Crystal & Functional & Remark & Result & experiment \\
\hline
Pd(001)/β-gallia-type Ga$_2$O$_3$(010) & r2SCAN+rVV10 & this method failed a lab check: a work of adhesion's change between two substrates & work of separation 1.83 J/m²; work of adhesion (at most twice the metal's surface energy) 1.83 J/m²; contact angle 97 degrees & - \\
Mg(0001)/YB-terminated YB$_2$(11$\bar{2}$1) & r2SCAN+rVV10 & - & work of separation 1.76 J/m²; work of adhesion (at most twice the metal's surface energy) 1.33 J/m²; contact angle 0 degrees; spacing 1.72 Å & - \\
rhombohedral KLaS$_2$(10$\bar{1}$4) on top of tetragonal CdSnAs$_2$(110) & r2SCAN+rVV10 & - & work of separation 0.51 J/m²; shortest distance across 2.58 Å; interface dipole -1.50 eV & - \\
R-3c Zr3O(10-11) on I4/mcm Zr2Si(211) & r2SCAN+rVV10 & - & work of separation 3.05 J/m²; shortest distance across 2.08 Å; contact potential -0.34 eV & - \\
Al(111)/4H-type SiC(11$\bar{2}$0) & r2SCAN+rVV10 & this method failed its lab check & work of separation 2.55 J/m²; work of adhesion (at most twice the metal's surface energy) 2.06 J/m²; contact angle 0 degrees & Al on SiC: work of adhesion 1.45 J/m² (1373 K, liquid metal) \\
monoclinic LuNbO$_4$(010) on top of hexagonal SrIn$_2$P$_2$(0001) & r2SCAN+rVV10 & - & work of separation 0.76 J/m²; shortest distance across 2.25 Å; interface dipole -0.05 eV & - \\
Fe(110) on Y2Si2O7(111) (thortveitite structure) & r2SCAN+rVV10 & the interface didn't stay intact; this method failed a lab check: a work of adhesion's change between two substrates & work of separation 1.64 J/m²; work of adhesion (at most twice the metal's surface energy) 1.64 J/m²; contact angle 115 degrees & - \\
aragonite-type LaBO$_3$(101) on top of tetragonal Ba$_4$As$_2$O(001) & r2SCAN+rVV10 & - & work of separation 1.28 J/m²; shortest distance across 2.63 Å; interface dipole -0.28 eV & - \\
perovskite GdGaO$_3$(100) on top of cubic CeO$_2$(110) & r2SCAN+rVV10 & - & work of separation 1.59 J/m²; shortest distance across 2.20 Å; interface dipole 0.72 eV & - \\
Fm-3m TiN(100) on P63/mmc Zn(0001) & r2SCAN+rVV10 & - & work of separation 1.07 J/m²; shortest distance across 2.17 Å; contact potential -1.44 eV & - \\
WC-type ZrTe(11$\bar{2}$0) on top of CaFe2O4-type SrIn$_2$O$_4$(100) & r2SCAN+rVV10 & this method failed a lab check: work of separation & work of separation 2.17 J/m² & - \\
Fm-3m TiN(100) on I-42m V3S(110) & r2SCAN+rVV10 & - & work of separation 2.08 J/m²; shortest distance across 1.98 Å; contact potential -0.73 eV & - \\
P63/mmc Cr2AlC(10-10) on C2/m CuAl(11-2) & r2SCAN+rVV10 & - & work of separation 2.72 J/m²; shortest distance across 2.02 Å; contact potential 0.18 eV & - \\
antiperovskite K$_3$OI(100) on top of tetragonal Rb$_2$HgO$_2$(110) & r2SCAN+rVV10 & - & work of separation 0.46 J/m²; shortest distance across 2.84 Å; interface dipole 0.12 eV & - \\
CsCl-type HoHg(110) on top of tetragonal CsAgO(110) & r2SCAN+rVV10 & this method failed a lab check: work of separation & work of separation 2.02 J/m² & - \\
trigonal PtSe$_2$(0001) on top of trigonal SnS$_2$(0001) & r2SCAN+rVV10 & this method failed a lab check: work of separation & work of separation 0.31 J/m² & - \\
TiN(001)/PtSi(111) & r2SCAN+rVV10 & - & work of separation 1.68 J/m²; work of adhesion (at most twice the metal's surface energy) 1.68 J/m²; contact angle 93 degrees; spacing 1.90 Å & - \\
Be(0001)/B-terminated NbB$_2$(0001) & r2SCAN+rVV10 & - & work of separation 3.00 J/m²; work of adhesion (at most twice the metal's surface energy) 3.00 J/m²; contact angle 60 degrees; spacing 1.64 Å & - \\
Mo(110)/baddeleyite-type HfO$_2$($\bar{1}$11) & r2SCAN+rVV10 & this method failed a lab check: a work of adhesion's change between two substrates & work of separation 1.77 J/m²; work of adhesion (at most twice the metal's surface energy) 1.77 J/m²; contact angle 118 degrees & - \\
P-4m2 Si3Ge(112) [diamond structure (110)] on R-3m GeSb2Te4(0001) & r2SCAN+rVV10 & - & work of separation 0.59 J/m²; shortest distance across 2.56 Å; interface dipole 0.31 eV & - \\
rutile RuO$_2$(100) on top of fluorite-type NiSi$_2$(110) & r2SCAN+rVV10 & - & work of separation 2.92 J/m²; shortest distance across 1.64 Å; contact potential 1.08 eV & - \\
cation-ordered rock-salt Li$_3$NbO$_4$(100) on top of cubic ZrOS(100) & r2SCAN+rVV10 & - & work of separation 1.49 J/m²; shortest distance across 1.95 Å; interface dipole -0.21 eV & - \\
two-layer MoMnTeO$_6$ & r2SCAN+rVV10 & - & work of separation 0.537 J/m²; shear stiffness 44.0 GPa/nm; gap between the layers' outermost nuclei 1.249 Å & - \\
tetragonal CoPt(001) on top of fcc Al(100) & r2SCAN+rVV10 & - & work of separation 4.32 J/m²; shortest distance across 2.40 Å; contact potential 0.96 eV & - \\
rock-salt InTe(110) on top of half-Heusler DyNiSb(110) & r2SCAN+rVV10 & this method failed a lab check: work of separation & work of separation 1.81 J/m² & - \\
delafossite PtCoO$_2$(01$\bar{1}$2) on top of cubic GaN(110) & r2SCAN+rVV10 & this method failed a lab check: work of separation & work of separation 1.75 J/m² & - \\
P-4m2 AlGaAs2(112) [zincblende (110)] on I-42d AgInS2(110), fit 2 & r2SCAN+rVV10 & - & work of separation 1.49 J/m²; shortest distance across 2.27 Å; interface dipole -0.15 eV & - \\
monoclinic Ga$_4$GeO$_8$(20$\bar{1}$) on top of cubic InSb(111)A & r2SCAN+rVV10 & - & work of separation 0.71 J/m²; shortest distance across 2.23 Å; interface dipole 1.95 eV & - \\
hexagonal PtSb(10$\bar{1}$0) on top of rock-salt LiI(100) & r2SCAN+rVV10 & this method failed a lab check: work of separation & work of separation 0.28 J/m² & - \\
TiSi$_2$(021) (Cmcm) on top of cubic CdSe(110) & r2SCAN+rVV10 & this method failed a lab check: work of separation & work of separation 0.80 J/m² & - \\
rhombohedral Fe$_2$O$_3$(0001) on top of hexagonal AgCoO$_2$(0001) & r2SCAN+rVV10 & - & work of separation 1.56 J/m²; shortest distance across 2.11 Å; interface dipole -0.34 eV & - \\
WC-type ZrTe(11$\bar{2}$0) on top of hexagonal BN(0001) & r2SCAN+rVV10 & this method failed a lab check: work of separation & work of separation 0.29 J/m² & - \\